Computed values

GGA-PBE gives ordered GaSb0.5P0.5 in P-4m2 an energy of mixing ΔE_mix (reference states: GaP and GaSb, both in space group F-43m) of 67.16 meV/atom.

MACE-MPA-0 (machine-learned potential) predicts that ordered GaSb0.75P0.25 in P-43m has an energy of mixing ΔE_mix (reference states: GaP and GaSb, both in space group F-43m) of 28.06 meV/atom.